Crystal & Symmetry & Functional & Result \\
\hline
cubic BeNa$_3$Cl$_5$ & Fm-3m & r2SCAN+rVV10 & density 1.85 g/cm³; energy above competing phases 102 meV/atom; cohesive energy 3.45 eV/atom \\
cubic NiCoFeGe & F-43m & r²SCAN & density 8.74 g/cm³; energy above competing phases 124 meV/atom; cohesive energy 4.60 eV/atom; states at Fermi level 0.37 per eV per atom \\
tetragonal Co$_4$Cs$_3$O$_8$ & P-4 & r2SCAN+U & density 4.47 g/cm³; energy above competing phases 48 meV/atom \\
orthorhombic Au$_2$Ba & Pnma & PBE & density 9.74 g/cm³; energy above competing phases 145 meV/atom; cohesive energy 3.27 eV/atom; states at Fermi level 0.25 per eV per atom \\
tetragonal Co$_5$Ti$_3$B$_2$ & P4/mbm & r²SCAN & density 7.06 g/cm³; energy above competing phases 15 meV/atom; states at Fermi level 0.38 per eV per atom \\
BaSn2 & I41/amd & LDA & density 6.15 g/cm³; states at Fermi level 0.44 per eV per atom \\
orthorhombic Cd$_2$AuLa & Cmcm & r²SCAN & density 9.60 g/cm³; cohesive energy 2.96 eV/atom; states at Fermi level 0.508 per eV per atom \\
SrZn2 & P42/mmc & r²SCAN & density 4.80 g/cm³; energy above competing phases -17 meV/atom; cohesive energy 1.83 eV/atom; states at Fermi level 0.64 per eV per atom \\
monoclinic CuLaRaTlO$_5$ & P2$_1$ & r²SCAN & density 8.48 g/cm³; cohesive energy 4.87 eV/atom \\
LiCr4O2N3 & R-3m & r²SCAN & density 5.43 g/cm³; energy above competing phases 9 meV/atom; cohesive energy 5.04 eV/atom \\
tetragonal Fe$_2$Cs$_6$Cl$_5$F$_7$ & P4/mmm & r2SCAN+U+rVV10 & density 4.18 g/cm³; energy above competing phases 16 meV/atom \\
hexagonal SnRhU & P-62m & r²SCAN & density 11.89 g/cm³; energy above competing phases -77 meV/atom; cohesive energy 5.37 eV/atom; states at Fermi level 0.83 per eV per atom \\
tetragonal CrSr$_3$SbO$_7$ & I4mm & r2SCAN+U & density 5.65 g/cm³; energy above competing phases 22 meV/atom \\
orthorhombic TaNiSr$_4$O$_8$ & Cmcm & r2SCAN+U & density 6.18 g/cm³; energy above competing phases -13 meV/atom \\
AcCuNb$_{2}$O$_{7}$ & P4/mmm, No. 123 & r²SCAN & density 5.42 g/cm³; energy above competing phases 48 meV/atom; cohesive energy 6.45 eV/atom \\
orthorhombic Cu$_2$RbBr$_3$ & Cmcm & r2SCAN+rVV10 & density 4.62 g/cm³; energy above competing phases -2 meV/atom; cohesive energy 3.15 eV/atom \\
monoclinic Mg$_2$H$_7$B & C2 & r²SCAN & density 0.88 g/cm³; energy above competing phases 51 meV/atom; cohesive energy 2.80 eV/atom \\
tetragonal FeLiAs & P4/nmm & r²SCAN & density 4.84 g/cm³; cohesive energy 3.53 eV/atom; states at Fermi level 0.076 per eV per atom \\
trigonal InIr$_3$NpCa & P-3m1 & r²SCAN & density 13.92 g/cm³; cohesive energy 5.56 eV/atom; states at Fermi level 0.868 per eV per atom \\
hexagonal VTi$_2$ & P6$_3$/mmc & PBEsol & density 5.29 g/cm³; states at Fermi level 1.51 per eV per atom \\
rhombohedral Er$_4$Ba$_3$O$_9$ & R32 & r²SCAN & density 7.69 g/cm³; energy above competing phases 11 meV/atom \\
triclinic TaHgBr$_7$ & P1 & r2SCAN+D4 & density 5.08 g/cm³; energy above competing phases 35 meV/atom \\
rhombohedral Th$_2$FeLaO$_6$ & R-3m & r2SCAN+U & density 7.79 g/cm³; energy above competing phases 134 meV/atom \\
orthorhombic MoNpUB$_6$ & Pbam & r²SCAN & density 10.78 g/cm³; energy above competing phases 3 meV/atom; cohesive energy 6.43 eV/atom; states at Fermi level 0.28 per eV per atom \\